With r²SCAN+SOC, we obtain for Sn₄C₃Ge (space group R3m, No. 160) a density of states within about 0.4 eV of the Fermi energy of 0.128 states/eV per atom.
With r2SCAN meta-GGA, we obtain for WSnSe₄ (space group Imma, No. 74) a density of states within about 0.4 eV of the Fermi energy of 0.407 states/eV per atom.
Calculations on Ag substituting for Pd in SrPd2As2 (space group I4/mmm) (25% Ag) with DFT (PBE) yield a density of states within about 0.4 eV of the Fermi energy of 0.373 states/eV per atom.
Calculations on Bi substituting for Ti in layered LiTiO2 (space group R-3m) (14.3% Bi) with r²SCAN+rVV10 (remark: doubtful) yield a density of states within about 0.4 eV of the Fermi energy of 0.376 states/eV per atom.
Calculations on WSiGe (space group Cmmm, No. 65) with r2SCAN meta-GGA yield a density of states within about 0.4 eV of the Fermi energy of 0.158 states/eV per atom.
Calculations on a Ga_Sn center in SnO (space group Pmmn, No. 59) (25% Ga doping, -1.6% biaxial strain in the (100) plane) with DFT-LDA yield a density of states within about 0.4 eV of the Fermi energy of 0.185 states/eV per atom.
With DFT (PBE), we obtain for Sb substituting for Ge in Pt4GeSi (space group Cmmm) (1 in 4) a density of states within about 0.4 eV of the Fermi energy of 0.276 states/eV per atom.
Calculations on a Co_Al× center in CuCoAl₂ (space group P4/mmm, No. 123) (simulation box of 32 atoms) with optB88-vdW yield a density of states within about 0.4 eV of the Fermi energy of 0.487 states/eV per atom, a DOS spin polarization near EF of -6.67 %, a total spin magnetic moment of the cell of 3.653 Bohr magnetons and a largest local spin magnetic moment μ_spin of 1.009 Bohr magnetons.